First-principles data

Calculations on TaMoS$_{3}$Te (P3m1, #156) with HSE06+D3(BJ) yield a net magnetization of 0.15 Bohr magnetons per atom. Calculations on Sr7MgSi4 (P-43m) with hybrid DFT (HSE06) yield a direction-averaged hole mass m$_{h}$ (harmonic mean) of 0.731 m₀. With MACE-MPA-0 (machine-learned potential), we obtain for IrRuCuAl (F$\bar{4}$3m, #216) a longitudinal wave velocity of the polycrystalline aggregate of 5.330 km s⁻¹, an aggregate shear-wave velocity V$_{S}$ of 2.838 km s⁻¹ and a Θ$_{D}$ (elastic) of 397.4 K. Calculations on In$_{3}$SbP$_{2}$As$_{2}$ (Amm2, #38) with hybrid DFT (HSE06) yield a calculated bandgap energy of 0.00 eV. Calculations on MgCdO$_{2}$ (Pmmn, #59) with SCAN yield a ΔE relative to R$\bar{3}$m of 12.73 meV per atom. Calculations on strontium aluminum niobate (I4/m, #87) (-2.4% uniaxial strain along [110]) with DFT (r2SCAN) (remark: doubtful: the cell's symmetry or starting geometry may have kept it from a lower structure) yield a total (electronic + ionic) dielectric constant of 25.8. In experiments on unstrained Sr2AlNbO6 (Fm-3m), the static permittivity is 25 (ceramic, microwave frequency). Calculations on Sc4InN5 (Immm) with r2SCAN+D3(BJ) yield a calculated bandgap energy of 1.00 eV. With DFT (PBEsol), we obtain for Ba$_{3}$CdN$_{2}$O (P4/mmm, #123) (remark: doubtful: the gap is so narrow that the bands may be inverted) a direction-averaged hole mass m$_{h}$ (harmonic mean) of 0.532 m₀. Calculations on Ge$_{4}$S$_{3}$Se$_{3}$Te$_{2}$ (P3m1, #156) (on the lattice of Sn4S3Se3Te2) with HISS yield a calculated bandgap energy of 0.00 eV. Calculations on MgZnGa (F$\bar{4}$3m, #216) with PET-OMAD-S (machine-learned potential) yield an isotropic shear modulus μ (Hill approximation) of 25.47 GPa, a polycrystalline Young's modulus (Hill) of 66.49 GPa, an elastic modulus C$_{11}$ of 83.96 GPa, an elastic modulus C$_{12}$ of 43.42 GPa, an elastic modulus C$_{44}$ of 29.67 GPa and a ν$_{H}$ of 0.305. With PET-OMat-S (machine-learned potential), we obtain for Zr$_{2}$ZnN (R$\bar{3}$m, #166) an incompressibility of 117 GPa. Calculations on MgZn3Sn4As8 (P1) with DFT (PBEsol) (remark: without LO-TO splitting) yield a highest-frequency Γ mode without LO–TO splitting of 301 1/cm. Calculations on TaNi (P4/nmm, #129) (+1.5% biaxial strain in the (001) plane) with PET-MAD-S 1.6 (machine-learned potential) yield a V/N of 14.5 A^3/atom. With PET-OMAD-S (machine-learned potential), we obtain for Cd4SnSe3Te2 (R3m) a V/N of 24.9 A^3/atom. Calculations on CaCuPtSi$_{2}$ (I$\bar{4}$m2, #119) (-1.2% biaxial strain in the (001) plane) with PET-OMAD-S (machine-learned potential) yield an E$_{strain}$ of 2.087 meV per atom and a half-trace of the in-plane stress tensor (compression negative) of -1.526 GPa. Calculations on Ga$_{2}$AlBP$_{4}$ (R3m, #160) (-2.25% biaxial strain in the (11-20) plane) with DFT (PBEsol) (remark: doubtful) yield a total (electronic + ionic) dielectric constant of 11.7.